Calculated properties

r2SCAN predicts that BeGeLi2 (P63/mmc) has a density ρ of 2.79 g/cc, a cohesive energy of the solid of 3.01 eV/atom and a D(EF) of 0.084 per eV per atom. r2SCAN gives Al2Ra3Sn2 (Immm) a net magnetization of 0.00 μB/atom. at 1064 nm, r2SCAN carried to HSE06's gap by Miller's rule gives KO3SbSr (R3m) (wavelength: 1064) a d_eff (1064 nm, best phase-matching direction) of 0.00 pm/V, a phase-matched figure of merit d_eff²/n³ at 1064 nm of 0.00 pm²/V², a powder SHG coefficient at 1064 nm of 2.21 pm/V and a d_max at 1064 nm for E(2ω) ∥ E(ω) of 3.40 pm/V. r2SCAN gives B3Ca4KO9 (Amm2) a net magnetization of 0.00 μB/atom. r2SCAN gives BTh2 (R-3m) a net magnetization of 0.00 μB/atom. an optimally tuned hybrid (PBE-based, with a spin-orbit correction) gives K2HfAs2O6 (R-3m) a calculated band gap indirectness (E_dir − Eg) from the optimally tuned hybrid of 0.41 eV. r2SCAN, of the electrons alone, at long wavelengths predicts that MoO6PbSr2 (C2/m) has a refractive index n of 2.500 and an optical birefringence of 0.049. PBEsol gives Ba3CuHg2Mg3 (P-62m) a density ρ of 5.83 g/cc and a D(EF) of 0.74 per eV per atom. HSE06+D3 gives Cl10Se4Zn5Zr2 (P2) a net magnetization of 0.00 μB/atom. HSE06+D3 gives Ta3O7F (Cmm2) a calculated electronic band gap of 3.92 eV. r2SCAN+rVV10 gives vacancy-ordered double perovskite cesium hafnium bromide a net magnetization of 0.00 μB/atom. r2SCAN predicts that BeCoNiSi (F-43m) has a G-modulus of 124.4 GPa.